Simulation summary

We ran DFT-PBEsol on Sn substituting for Zr in Zr2N (P42/mnm) (1 in 16) and found that its electronic density of states near the Fermi level (within about 0.4 eV) is 0.515 states/eV per atom. When the H_i (q = 0) defect in trigonal TaNbN (P3m1) (27-atom supercell) is calculated with RPBE, the electronic density of states near the Fermi level (within about 0.4 eV) is 0.400 states/eV per atom. We ran DFT-PBE on the (001) surface plane of tetragonal RuPd2NiGe2 (P-4m2) (thickness t = 13.0 Å) and found that its WF is 4.7 eV. We ran RPBE on the (010) surface plane of monoclinic Na3ScCl6 (P2_1/c) (thickness t = 10.8 Å) (remark: doubtful: it includes the strain energy of another functional's geometry) and found that its surface energy σ is 0.2 J m⁻². We ran vdW-DF-cx on the (11-20) surface of GaBN2 (P3m1) (7.2 Å film) and found that its ionisation energy is 5.2 eV. We ran HSE06@PBE on rhombohedral HfSiC2 (R3m) (+2.25% biaxial strain in the (0001) plane, indexed on the ordered cell) and found that its calculated largest spacing between adjacent energy levels near the Fermi level is 2.149 eV and its calculated HOMO-LUMO gap is 2.149 eV. When the (100) surface plane of tetragonal InAl2AsSb2 (I-4m2) (thickness t = 6.4 Å) is calculated with DFT (LDA), the WF is 4.9 eV. We ran DFT-PBEsol on monoclinic Al6P2As3Sb (Cm) and found that its harmonic average of the effective mass of holes over crystal directions is 0.295 m0.